Simulation summary

crystal	symmetry	system	theory	lattice constant a [Å]	cell length b [Å]	c lattice constant [Å]	density [g cm⁻³]	mean nearest-neighbour (NN) spacing [Å]	shortest In nearest-neighbour distance [Å]
Mg₃In₃Si₂	Pm	-2.4% (001) biaxial strain	PBE	6.595	4.150	6.834	4.378	2.733	2.685